{"formula": "D019 Fe3Ga", "sg": "P63/mmc", "case": "Co substituting for Fe, 1 in 18", "xc": "MACE-MPA-0 (machine-learned potential)", "substitution energy [eV]": -0.12}
{"formula": "Ti3MoCo2SiGe2", "sg": "Pm", "xc": "LDA", "density of states within about 0.4 eV of the Fermi level [states/eV per atom]": 0.625}
{"formula": "Nb4CoIr3", "sg": "Pm", "xc": "PBEsol", "formation energy [eV per atom]": -0.41}
{"formula": "Au2CuSn3", "sg": "P6322", "case": "(11-20) surface, 11.1 Å film", "xc": "HSE06", "work function [eV]": 4.44}
{"formula": "Rb2H2Te", "sg": "C2/c", "xc": "r2SCAN+D3(BJ)-ATM+SOC", "mean electron effective mass [electron masses]": 1.06}
{"formula": "LaNi2Al3", "sg": "P6/mmm", "case": "Al_Ni^{0}, 54-atom cell", "xc": "HSE06", "density of states within about 0.4 eV of the Fermi level [states/eV per atom]": 0.434}
{"formula": "Ba5Bi2O2", "sg": "C2/m", "case": "(110) surface, 10.3 Å film", "xc": "LDA", "electron affinity [eV]": 3.07}
{"formula": "Al8As3PSb4", "sg": "C2", "xc": "rSCAN", "remark": "doubtful: it includes the strain energy of another functional's geometry", "energy of mixing from Al2AsSb and Al2PSb in the I-42d structure [meV/atom]": 1.397}
{"formula": "Mo10B5C", "sg": "F222", "case": "far pair", "xc": "r²SCAN", "density of states within about 0.4 eV of the Fermi level [states/eV per atom]": 0.521}
{"formula": "BaIn2O4", "sg": "I4_1/amd", "case": "N_O, 1 in 16", "xc": "PBEsol", "net spin moment of the cell [μB]": 0.999, "largest spin moment on one atom [μB]": 0.521}
{"formula": "Y3Zn9Al2", "sg": "C2/m", "case": "Cd substituting for Al, 1 in 4", "xc": "HSE12s", "density of states within about 0.4 eV of the Fermi level [states/eV per atom]": 0.388}
{"formula": "(001) Ti8In surface", "sg": "I4/mmm", "case": "3.9 Å film", "xc": "r2SCAN+rVV10", "surface energy [J/m²]": 1.86}
{"formula": "Sr2MgPt2Sn3", "sg": "Cm", "xc": "r²SCAN", "lattice constant a [Å]": 11.56, "lattice constant b [Å]": 4.440, "lattice constant c [Å]": 7.660, "density [g/cm³]": 7.989, "mean distance to the nearest neighbour [Å]": 2.858, "β of the conventional cell [°]": 91.05}
{"formula": "(11-20) NaRhSe2 surface", "sg": "R-3m", "case": "9.4 Å film", "xc": "r²SCAN", "surface energy [J/m²]": 0.91}
{"formula": "(110) ZnSn4 surface", "sg": "Ccce", "case": "11.3 Å film", "xc": "HSE06", "density of states within about 0.2 eV of the Fermi level [states/eV per atom]": 0.333}
{"formula": "URhIn", "sg": "P-62m", "case": "(10-10) surface, 18.5 Å film", "xc": "PBEsol", "work function [eV]": 3.37}
{"formula": "(100) ZnO surface", "sg": "I4/m", "case": "8.2 Å film", "xc": "PBEsol", "electron affinity [eV]": 4.24, "lab value": "ZnO (P63mc): electron affinity 4.3 eV (quoted as conduction band energy)"}
{"formula": "Hf2N", "sg": "P-3m1", "case": "(11-20) surface, 14.4 Å film", "xc": "v2-sregTM", "work function [eV]": 3.26}
{"formula": "RuOsTe4", "sg": "P2/m", "case": "(110) surface, 9.6 Å film", "xc": "HISS+SOC", "ionization potential [eV]": 5.18}
{"formula": "SrLa2", "sg": "I4/mmm", "xc": "AM05", "volume [Å³ per atom]": 40.2}
{"formula": "(100) Sc2Mn2CSi2 surface", "sg": "I4/mmm", "case": "5.7 Å film", "xc": "HSE06", "density of states within about 0.2 eV of the Fermi level [states/eV per atom]": 0.366, "spin polarisation near the Fermi level [%]": 21.07, "largest spin moment on one atom [μB]": 3.542}
{"formula": "Y3GeTe2", "sg": "P-3m1", "case": "neutral Te-on-Ge antisite, 24-atom cell", "xc": "r²SCAN", "density of states within about 0.4 eV of the Fermi level [states/eV per atom]": 0.398}
{"formula": "Hf2TaS4Se2", "sg": "P3m1", "case": "Y_Ta, 1 in 4", "xc": "PBEsol", "density of states within about 0.4 eV of the Fermi level [states/eV per atom]": 0.206}
{"formula": "(010) Al5NAs4 surface", "sg": "Cm", "case": "5.8 Å film", "xc": "HISS", "ionization potential [eV]": 5.98}